Calculated properties

Calculations on CaEu2La3Zn3In3 [Imm2] with HSE12s yield a DOS near EF (about ±0.4 eV) of 0.532 states/eV per atom, a spin polarization near the Fermi level of 11.59 %, a maximum local spin moment of 7.057 μB and an excess enthalpy over a mechanical mixture of F-43m CaLaZnIn and F-43m EuLaZnIn of 1.707 meV per atom.
Calculations on Ca2La2Al3GaSi4 [Cm] with r²SCAN yield a DOS near EF (about ±0.4 eV) of 0.406 states/eV per atom, an ω_max(Γ) of the simulation cell of 459.2 cm-1 and an excess enthalpy over a mechanical mixture of P-3m1 CaLaAl2Si2 and P-3m1 CaLaGa2Si2 of 0.883 meV per atom.
Calculations on the Ta-Au compound TaAu [P4/mmm] (3 + 3 superlattice) with LDA yield a DOS near EF (about ±0.4 eV) of 0.549 states/eV per atom.
With optPBE-vdW, we obtain for the tin sulfide Sn2S3 [C2/m] a DOS near EF (about ±0.4 eV) of 0.448 states/eV per atom.
With r2SCAN+SOC, we obtain for SnPb5Si2 [I-4] a DOS near EF (about ±0.4 eV) of 0.153 states/eV per atom.
Calculations on Rh3Pt3Au2Zn4 [I4/mmm] (-2.4% uniaxial strain along [001]) with LDA yield a DOS near EF (about ±0.4 eV) of 0.721 states/eV per atom.
Calculations on the Li-Au compound LiAu [P4/mmm] (3 + 3 superlattice) with AM05 yield a DOS near EF (about ±0.4 eV) of 0.294 states/eV per atom.
Calculations on the barium aluminum telluride Ba2AlTe4 [P21/m] with LDA yield a DOS near EF (about ±0.4 eV) of 0.105 states/eV per atom.
With WC, we obtain for the In-Bi compound InBi [P4/nmm] a DOS near EF (about ±0.4 eV) of 0.361 states/eV per atom.
Calculations on the tin silicide Sn5Si7 [Cm] (at 3 GPa) with SG4 yield a DOS near EF (about ±0.4 eV) of 0.161 states/eV per atom.
With PBEsol, we obtain for the Hf-Zr-Rh-Ga compound HfZr2Rh6Ga3 [Immm] (at 2.5 GPa) a DOS near EF (about ±0.4 eV) of 0.301 states/eV per atom.
Calculations on Zr3GaN [Cmcm] with r²SCAN yield a DOS near EF (about ±0.4 eV) of 0.543 states/eV per atom.
With PBEsol, we obtain for the Ti-Hf-Nb-In compound Ti6HfNb2In3 [Cmmm] a DOS near EF (about ±0.4 eV) of 1.182 states/eV per atom.
Calculations on the barium strontium indium nitride BaSr3In4N4 [I4mm] with HSE06 yield a DOS near EF (about ±0.4 eV) of 0.144 states/eV per atom and an excess enthalpy over a mechanical mixture of P4/nmm SrInN and P4/nmm BaInN of 16.09 meV per atom.
Calculations on the platinum indium fluoride Pt2InF8 [C2/m] (+2% biaxial strain in the (010) plane) with HISS yield a DOS near EF (about ±0.4 eV) of 0.166 states/eV per atom.
With HISS, we obtain for Ti3Mo2WGe2Si [Amm2] a DOS near EF (about ±0.4 eV) of 0.453 states/eV per atom, a G_VRH of 91.94 GPa, a Young's modulus E in the Hill approximation of 240.4 GPa, an ω_max(Γ) of the simulation cell of 467.1 cm-1, an excess enthalpy over a mechanical mixture of P-62m Ti3Mo3Ge2Si and P-62m Ti3W3Ge2Si of -1.893 meV per atom and a polycrystalline Poisson's ratio ν (Hill average) of 0.307.
Calculations on the Hf-Zn-In compound Hf2ZnIn [P4/mmm] with rev-vdW-DF2 yield a DOS near EF (about ±0.4 eV) of 0.788 states/eV per atom.
With rVV10, we obtain for the nickel magnesium sulfide NiMgS2 [P-4m2] a DOS near EF (about ±0.4 eV) of 0.592 states/eV per atom and an ω_max(Γ) of the simulation cell of 447.5 cm-1.
With HSE06, we obtain for W3NbSi2C6 [P3m1] a DOS near EF (about ±0.4 eV) of 0.365 states/eV per atom.
Calculations on SrGaB2S3O3 [P1] with LDA yield a DOS near EF (about ±0.4 eV) of 0.161 states/eV per atom.
Calculations on Sc6As2PSe3 [C2/m] (+2.4% uniaxial strain along [100]) with HSE06 yield a DOS near EF (about ±0.4 eV) of 0.326 states/eV per atom, an E_strain of 5.198 meV per atom and an applied uniaxial stress (σ > 0 for tension) of 3.495 GPa.
Calculations on the W-Mo compound WMo [P21/m] with LDA yield a DOS near EF (about ±0.4 eV) of 0.591 states/eV per atom.
Calculations on GeSn2 [P3m1] with HSE06 yield a DOS near EF (about ±0.4 eV) of 0.076 states/eV per atom.
Calculations on Pt4S2Se5Te [P3m1] (+0.5% biaxial strain in the (0001) plane) with rVV10 yield a DOS near EF (about ±0.4 eV) of 0.313 states/eV per atom, an E_strain of 0.530 meV per atom and an avg. in-plane stress (+ = tension) of 0.745 GPa.